According to r2SCAN+rVV10, the reaction O-GaMe2* → O-Ga(CH2)* + CH4 (hydrogen transfer between ligands; following O-H* + GaMe3 → O-GaMe2* + CH4; the grafted Ga is bonded to one O and one OH of the surface) on α-cristobalite SiO<sub>2</sub>(101) with single silanols (one OH per surface Si) at 4.9 per nm² (1.63 nm² cell) has a transition-state interatomic distance of the H–C bond made in the reaction of 1.37 angstrom, a R(C-H) in the transition-state geometry, bond broken of 1.63 angstrom, a R(Ga-C) in the transition-state geometry, bond broken of 2.26 angstrom and a lower bound on ν<sub>imag</sub> at the transition state of 1461 1/cm.